{"formula": "the reaction Ru(hfac)2* → Ru(hfac)* + hfac* on Ru(0001)", "case": "hfac: hexafluoroacetylacetonate", "xc": "rev-vdW-DF2", "remark": "this method puts whole depositions too far uphill", "reaction energy (each species adsorbed separately) [eV]": 0.40}